DFT results

We ran r2SCAN+rVV10 on the reaction MoF6 → MoF4* + F* + F* at a full inhibitor layer of aniline (bound by aniline → C6H6N* + ½ H2; 2.6 per nm²) on bare Mo(110) (1.54 nm² cell) (remark: the inhibitors move aside, over an unknown barrier) and found that its reacting Mo-F distance at the transition state (shortest of 3) is 2.17 Å, its reacting Mo-F distance at the transition state (longest of 3) is 4.69 Å and its reacting Mo-Mo distance at the transition state is 4.17 Å.